Task: estimate the r2SCAN result for La2Pt4ZnAs3 [P-4m2].
Answer: lanthanum 5d occupation number per atom 2.2, band center ε_5d − EF of occupied La states -2.92 eV, lanthanum 4f occupation number per atom 0.2, band center ε_4f − EF of occupied La states -2.10 eV, platinum 5d occupation number per atom 8.9 and band center ε_5d − EF of occupied Pt states -3.70 eV

Q: What does r2SCAN give for the Co-Al compound CoAl2 [P-62m, no. 189]?
A: The mean net atomic charge of Co from Bader analysis is -3.28 e and the mean net atomic charge of Al from Bader analysis is 1.64 e.

Q: What does r2SCAN give for VMo4Si3 (vanadium molybdenum silicide) [I4/mcm, no. 140]?
A: The EFG tensor eigenvalue Vzz for V is -0.89 ×10²¹ V/m², the ηQ(V) is 0.00, the unsigned quadrupole coupling constant (QCC) of V is 1.12 MHz, the highest zero-field quadrupole resonance frequency of the V nuclei is 0.241 MHz, the EFG tensor eigenvalue Vzz for Mo is -3.36 ×10²¹ V/m² and the ηQ(Mo) is 0.82.

Task: estimate the r2SCAN result for Hf2ZrFe4Si4 [Immm] (remark: metallic, and in good metals electrons carry most of the heat).
Answer: bulk-to-shear modulus ratio 1.51, speed of sound (longitudinal) 5.97 km/s, transverse speed of sound 3.54 km/s, Debye-averaged speed of sound 3.92 km/s, Debye characteristic temperature 478 K and minimum lattice thermal conductivity κ_min 1.2 W m-1 K-1

Q: What does HSE06 give for Na3Np2TiS6 (sodium neptunium titanium sulfide) [C2/m, no. 12]?
A: The calculated electronic band gap is 0.93 eV.

Q: What does r2SCAN give for AuBiOS [P21, no. 4]?
A: The oxygen 2p occupation number per atom is 5.0, the DOS-weighted average of E − E_VBM over occupied O 2p states is -3.88 eV, the sulfur 3p occupation number per atom is 4.7 and the DOS-weighted average of E − E_VBM over occupied S 3p states is -2.83 eV.

Task: estimate the r2SCAN result for the Mn-Fe compound MnFe [Imma, no. 74].
Answer: volume per atom 12.8 Å^3/atom

Task: estimate the r2SCAN result for the Y-Pd-In compound Y2Pd5In [I4mm, no. 107].
Answer: imaginary part of the dielectric constant due to interband transitions at 0.5 eV 52, imaginary part of the dielectric constant due to interband transitions at 0.75 eV 77, imaginary part of the dielectric constant due to interband transitions at 1 eV 44, imaginary part of the dielectric constant due to interband transitions at 1.25 eV 34, imaginary part of the dielectric constant due to interband transitions at 1.5 eV 25 and imaginary part of the dielectric constant due to interband transitions at 2 eV 16